First-principles data

According to r²SCAN, v_O–N_O in cuprous oxide (Cu2O) (Pn-3m) (charge 0, Cs but nearly C2v symmetry) has an interatomic distance d_N–Cu from the defect N, averaged over 4 adjacent Cu atoms of 1.805 angstrom and a net integrated spin magnetization of 1 μ_B.